{"compound": "monoclinic Ti2SiGe", "space_group": "C2/m", "method": "r2SCAN+rVV10", "N(E) within ~0.2 eV of E_F [states/eV per atom]": 0.513}
{"compound": "Fe2CoNi", "space_group": "P4/mmm", "method": "MEAM (force field)", "frequency of the lowest Γ-point optical mode (negative values denote imaginary frequencies) [cm-1]": 197.1}
{"compound": "trigonal In2GaS4", "space_group": "P3m1", "method": "DFT (LDA)", "N(E) within ~0.2 eV of E_F [states/eV per atom]": 0.437}
{"compound": "tetragonal ZrCuSiAs", "space_group": "P4/nmm", "system": "(100) surface, film thickness 3.6 Å", "method": "RPBE", "work function Φ [eV]": 4.57}
{"compound": "hexagonal ScAuGe", "space_group": "P63mc", "system": "neutral Au-on-Sc antisite, 36-atom supercell, referenced to the pure elements", "method": "DFT (LDA)", "remark": "doubtful: it includes the strain energy of another functional's geometry", "ΔE_f [eV]": 3.09}
{"compound": "In6Se5S", "space_group": "Cm", "system": "neutral Se vacancy (site 3 of 5), 36-atom cell, from the pure elements", "method": "r2SCAN+D3(BJ)-ATM", "remark": "doubtful: it includes the strain energy of another functional's geometry", "ΔE_f [eV]": 2.58}
{"compound": "HfVN2", "space_group": "P-6m2", "method": "DFT-PBEsol", "N(E) within ~0.2 eV of E_F [states/eV per atom]": 0.602, "average Fermi velocity [10⁵ m/s]": 3.892}
{"compound": "NbCd3", "space_group": "Pm-3m", "system": "(111) surface, 7.3 Å film", "method": "DFT-PBEsol", "work function Φ [eV]": 4.18}
{"compound": "cubic barium hydride", "space_group": "Fm-3m", "system": "K-for-Ba substitution, sublattice concentration 1/16", "method": "DFT-PBEsol", "lattice parameter a [Å]": 6.281, "⟨d_NN⟩ (dopant site, 8-fold coordination) [Å]": 2.873, "ΔV_atom/V_atom [%]": 0.400}
{"compound": "orthorhombic TiNiGe2", "space_group": "Pmn21", "method": "DFT-PBE", "remark": "doubtful: it includes the strain energy of another functional's geometry", "ΔE_f [eV atom⁻¹]": -0.27}
{"compound": "TiMo", "space_group": "Cmmm", "system": "(010) surface, 11.7 Å film", "method": "DFT-PBEsol", "N(E) within ~0.2 eV of E_F [states/eV per atom]": 1.223}
{"compound": "monoclinic AuAg3Cu8Sn4", "space_group": "Cm", "system": "neutral Au-on-Ag antisite (next to 2 Ag, 1 Au, 5 Cu and 4 Sn), supercell of 32 atoms", "method": "DFT-PBE", "N(E) within ~0.4 eV of E_F [states/eV per atom]": 0.303}